Simulation summary

Within r2SCAN+rVV10 with HSE06 band edges, lutetium phosphate (100) deposited on tungsten diselenide (0001) is found to have a valence offset (film less substrate) of -3.77 eV and a conduction offset (film less substrate) of 3.10 eV. P63mc AlN(11-20) on Cmc21 Si2N2O(110) was studied in r2SCAN+rVV10 with HSE06 band edges, where its valence offset (film less substrate) equals 0.710 eV and its conduction offset (film less substrate) equals -0.296 eV. Within r2SCAN+rVV10 with HSE06 band edges, zirconium germanate (001) deposited on barium selenide (100) is found to have a valence offset (film less substrate) of -2.84 eV and a conduction offset (film less substrate) of 0.314 eV. antimony telluride (0001) deposited on rhombohedral alumina(0001) was studied in r2SCAN+rVV10 with HSE06 band edges, where its valence offset (film less substrate) equals 2.23 eV and its conduction offset (film less substrate) equals -5.75 eV.